| compound | space group | lab value | theory | result |
|---|---|---|---|---|
| Ba4LaSbSe4 | P4/nmm | - | PBE | formation energy per atom -1.91 eV per atom |
| LiBe(CO3)F | P31c | - | HSE06 | calculated minimum direct band gap 8.50 eV; mass density 1.89 g cm⁻³; energy above the convex hull of competing phases -4 meV atom⁻¹ |
| LuIrSe3 | Pnma | - | r²SCAN | incompressibility 97 GPa |
| Na2RuF6 | P-31m | - | r²SCAN | formation energy per atom -2.51 eV per atom |
| TaOF3 | Cmcm | - | PBE | formation energy per atom -3.17 eV per atom |
| PtVO4 | I41md | - | r²SCAN+rVV10 | cell volume per atom 10.3 Å³ per atom |
| ZrAs (zirconium monoarsenide) | Cmcm | - | PBE | net spin moment 0.00 μB/atom |
| ScCuPb | F-43m | - | r²SCAN | formation energy per atom -0.42 eV per atom |
| Y3PS3 | R3c | - | r²SCAN | calculated energy gap 1.23 eV |
| CsLi2BS3 | Pnma | - | G0W0 from r²SCAN, before the exciton | calculated fundamental gap from G0W0 without electron–hole interaction 5.36 eV |
| ThCl2F2 | C2/m | - | r²SCAN+rVV10 | shear modulus of elasticity 15.5 GPa; Young's modulus of elasticity 39.8 GPa |
| Mn3B4 | Immm | formation enthalpy = -236.4 kJ/mol, or -0.35 eV/atom (orthorhombic, 298 K) | PBE | formation energy per atom -0.40 eV per atom |
| Na2WO4 | Fd-3m | - | G0W0 with the Bethe-Salpeter equation (from r²SCAN) | calculated G0W0+BSE optical gap 5.42 eV; lowest direct excitonic transition energy from G₀W₀ and the Bethe–Salpeter equation 5.42 eV; calculated exciton binding energy Eb accounted for in the optical band gap 2.37 eV |
| Li4Mn2(CN2)N2 | I4/mmm | - | r²SCAN | net spin moment 0.00 μB/atom |
| Sr3Rh(CN)3 | P63/m | - | HSE06 | calculated energy gap 1.44 eV |
| KMnF2 | Pmmm | - | r²SCAN+U | calculated minimum direct band gap 1.71 eV |